According to HSE06, Pb7SnS6Se2 [C2/m, monoclinic] (-0.5% biaxial strain in the (100) plane) has a longest distance from Se to its first shell of neighbours of 3.067 Å and a strain normal to the (100) plane of 0.494 %.
According to HSE06, ordered CoPTe0.625Se0.375 [P1, triclinic] has a longest distance from Se to its first shell of neighbours of 2.537 Å.
At the r²SCAN level, ordered Sb2S0.5Se2.5 [C2/m, monoclinic] (-1.2% biaxial strain in the (001) plane) shows a longest distance from Se to its first shell of neighbours of 3.470 Å and a strain normal to the (001) plane of 0.960 %.
According to HSE06+D3, As2Se3 [C2/m, monoclinic] (-1% uniaxial strain along [010]) has a longest distance from Se to its first shell of neighbours of 2.866 Å and a mean transverse strain of 0.359 %.
According to HSE06, Na2ScBiSe2S2 [P2/m, monoclinic] (+1% biaxial strain in the (001) plane) has a longest distance from Se to its first shell of neighbours of 2.986 Å and a strain normal to the (001) plane of -0.722 %.
At the HSE06+D3 level, C10H6Se2 [P-1, triclinic] (at 1 GPa) shows a longest distance from Se to its first shell of neighbours of 1.877 Å and a change in volume of -7.745 %.
At the PBEsol level, V3Se4 [P-1] (+0.75% uniaxial strain along [100]) shows a longest distance from Se to its first shell of neighbours of 2.690 Å and a mean transverse strain of -0.155 %.
At the r²SCAN+rVV10 level, ordered VS0.5Se1.5 [Pmn21, orthorhombic] (+1.5% biaxial strain in the (001) plane) shows a longest distance from Se to its first shell of neighbours of 2.611 Å and a strain normal to the (001) plane of -1.276 %.